First-principles data

When NbGaSi (Cmcm) is calculated with DFT-r2SCAN, the ΔE_f is -0.5 eV per atom.